Simulation summary

## bare (0001) face of ruthenium, reaction C3H8ClSi* → CH2* + C2H6ClSi* at a full inhibitor layer of chlorotrimethylsilane (bound by SiMe3Cl → SiC3H8Cl* + ½ H2; 2.5 per nm²), supercell area of 1.57 nm²
transition-state theory on optB88-vdW//r2SCAN+rVV10 results
remark: r2SCAN+rVV10 missed its lab check on layers' densities and losses; some of the layer's molecules broke further as it was packed; the products may lie far above their lowest places; with estimated vibrations
common logarithm of the rate coefficient for the reverse process (per second) at 250 °C: 10.4

## TiN(111) terminated by a full O overlayer where the next N plane would sit, with one H per three O, tricarbonyl(trimethylenemethane)ruthenium adsorbed on a full inhibitor layer of 3-hexyne (bound by hexyne + H* → C6H11*; 3.1 per nm²), supercell area of 1.62 nm²
transition-state theory on optB88-vdW//r2SCAN+rVV10 results
remark: not checked against measurements; with estimated vibrations
common logarithm of k_des in s⁻¹ for the molecularly adsorbed species leaving intact at 150 °C: 12.4

## a-HfO2 with a surface OH coverage of 6.7 per nm², reaction O-H* + SiMe2(nOct)(NMe2) → O-SiMe2(nOct)* + HNMe2 (SiMe2(nOct)(NMe2) = (dimethylamino)dimethyl(octyl)silane), 2.39 nm² surface unit cell, gas-phase pressure of 10 Pa
transition-state theory on optB88-vdW//r2SCAN+rVV10 results
remark: r2SCAN+rVV10 missed its lab check on sticking probabilities; a lower path may exist; includes a rearrangement of the surface; one patch of a glass that a learned potential made
base-10 logarithm of the per-site net rate in s⁻¹ at 150 °C, assuming no competing reactions: -9.3
base-10 logarithm of the per-site net rate in s⁻¹ at 250 °C, assuming no competing reactions: -5.6
base-10 logarithm of the per-site net rate in s⁻¹ at 350 °C, assuming no competing reactions: -3.4
base-10 logarithm of the per-site net rate in s⁻¹ at 450 °C, assuming no competing reactions: -3.5

## bare (110) face of tungsten, reaction Hf(NMe2)4 → Hf(NMe2)3* + NMe2* (Hf(NMe2)4 = tetrakis(dimethylamido)hafnium) at a full inhibitor layer of dichlorodimethylsilane (bound by SiMe2Cl2 → SiC2H6* + 2 Cl*; 2.0 per nm²), 1.48 nm² surface unit cell, gas-phase pressure of 10 Pa
transition-state theory on r2SCAN+rVV10 results
remark: not checked against measurements; the inhibitors move aside, over an unknown barrier; with estimated vibrations
base-10 logarithm of the Arrhenius A factor for reaction from the adsorbed precursor state in s⁻¹ at 250 °C: 8.2
decadic logarithm of the rate coefficient in s⁻¹ for reaction out of the adsorbed state at 250 °C: 1.2

## bare (111) face of copper, reaction [C7H8N]* + HfCl4 → Cl* + [C7H8N]HfCl3 at a full inhibitor layer of p-toluidine (bound by toluidine → C7H8N* + ½ H2; 4.0 per nm²), less one molecule per cell,, 1.48 nm² surface unit cell, gas-phase pressure of 10 Pa
transition-state theory on rev-vdW-DF2//r2SCAN+rVV10 results
remark: not checked against measurements; from a constrained structure, not a true saddle; the products lie above the transition state; the top may be a constrained point on the way into the layer; with estimated vibrations
Arrhenius activation energy referenced to the adsorbed state at 250 °C: 0.68 eV
decadic logarithm of the rate coefficient in s⁻¹ for reaction out of the adsorbed state at 250 °C: 6.6
base-10 logarithm of the reactive sticking coefficient, 250 °C: -6.8

## amorphous SiO2 with 4.1 OH per nm², reaction [C2H3O2]* + RuCpEt(CO)2 → [C2H3O2]Ru(C5H5)Et(CO)* + CO (RuCpEt(CO)2 = dicarbonyl(cyclopentadienyl)(ethyl)ruthenium) at a full inhibitor layer of acetic acid (bound by AcOH + OH* → C2H3O2* + H2O; 3.4 per nm²), 1.45 nm² cell
rev-vdW-DF2//r2SCAN+rVV10 results
remark: not checked against measurements; one patch of a glass that a learned potential made; the slab has a lower form
final-state energy with products adsorbed, relative to reactants at infinite separation: 1.14 eV
E(separated products) − E(separated reactants): 1.33 eV